Simulation summary

Task: estimate the GGA-PBEsol result for AlScYLaO6 (space group I-4).
Answer: m_e* 0.80 m₀

Q: What does rSCAN give for Al2La2I (space group P6_3/mmc)?
A: The N(E) within ~0.4 eV of E_F is 0.425 states/eV per atom.

Task: estimate the PW91 result for As substituting for Si in A15 V3Si (space group Pm-3n) (25% As) (remark: doubtful).
Answer: N(E) within ~0.4 eV of E_F 1.060 states/eV per atom

Q: What does DFT-LDA give for InSc2YN4 (space group Pmmm)?
A: The theoretical energy gap is 0.50 eV.

Q: What does rev-vdW-DF2 give for Al substituting for Ge (Al_{Ge}) in TiGeSi (space group Imm2) (dopant: Al, 20%)?
A: The N(E) within ~0.4 eV of E_F is 0.599 states/eV per atom.

Q: What does GGA-PBE give for the (10-10) facet of α-disodium disulfide (11.1 Å thick film)?
A: The E_surf is 0.43 J/m2.

Q: What does PBE0 give for ordered LiTa0.5Nb0.5O3 (space group R3)?
A: The theoretical largest eigenvalue gap in the neighborhood of the Fermi level is 5.774 eV and the theoretical HOMO-LUMO gap is 5.774 eV.

Q: What does rSCAN give for the (001) facet of barium monosilicide (space group Cmcm) (16.4 Å thick film)?
A: The workfunction is 2.46 eV.

Q: What does DFT-LDA give for the (10-10) surface of V2AlC MAX phase (space group P63/mmc) (10.1 Å film)?
A: The N(E) within ~0.2 eV of E_F is 0.821 states/eV per atom.

Task: estimate the rSCAN result for the (311) facet of diamond cubic elemental silicon (H-capped slab of thickness 9.8 Å).
Answer: CBM depth below vacuum 3.68 eV

Task: estimate the PBE+D3(BJ) result for an isolated sheet of antimony(III) sulfide (space group Pnma) (1-layer).
Answer: VBM depth below vacuum 5.39 eV

Q: What does PET-OMAD-S (machine-learned potential) give for the (001) facet of rock-salt hafnium mononitride (11.2 Å thick film)?
A: The E_surf is 1.45 J/m2.

Task: estimate the HSE06+D3(BJ) result for an isolated sheet of Sn2GeSe6.
Answer: VBM depth below vacuum 6.41 eV

Q: What does HSE06@PBE give for HfGeZr2S8 (space group P-42m)?
A: The theoretical largest eigenvalue gap in the neighborhood of the Fermi level is 1.807 eV and the theoretical HOMO-LUMO gap is 1.807 eV.

Q: What does PET-MAD-S 1.6+D3(BJ) (machine-learned potential) give for ordered Al0.5Ga0.5BN2 (space group Amm2)?
A: The atomic volume is 8.1 Å3/atom.

Q: What does GGA-PBEsol give for Ca2Si2As3Br3 (space group Cm)?
A: The cell length a is 18.77 angstrom, the unit-cell edge length b is 4.078 angstrom, the c lattice constant is 7.083 angstrom, the crystal density is 3.720 g cm⁻³, the mean nearest-neighbour (NN) spacing is 2.549 angstrom and the conventional unit-cell parameter β is 98.50 deg.